Computed values

When Mn6GaSn2Si3 (space group Cmmm) (under 16 GPa) is calculated with GGA-PBEsol, the lowest zone-centre optic mode frequency (negative when imaginary) is 80.72 cm-1.

When Mg3Cd3Se5Te (space group P3m1) is calculated with MACE-MPA-0 (machine-learned potential), the lowest zone-centre optic mode frequency (negative when imaginary) is 23.65 cm-1.